DFT results

- trigonal SbBN2 (P3m1, No. 156), at 4 GPa: PET-OMAD-S (machine-learned potential) average volume per atom 10.3 Å³/atom
- tetragonal ordered AlAs0.5Sb0.5 (P-4m2, No. 115): PBE+D3(BJ) formation energy -0.21 eV/atom
- trigonal TiCrMo2N4 (P3m1, No. 156), at 2.5 GPa: DFT-PBEsol length of lattice vector a 2.795 Å, lattice parameter c 10.85 Å, calculated density 7.866 g/cm^3, average nearest-neighbor distance 2.090 Å
- CsYMoWO8 (P3m1): CHGNet 0.3.0 (machine-learned potential) elastic constant C44 6.15 GPa, isotropic Poisson ratio (VRH) 0.266, longitudinal acoustic velocity (polycrystalline average) 2.569 km/s, aggregate shear-wave velocity V_S 1.450 km/s, Debye temperature from elastic wave velocities 169.2 K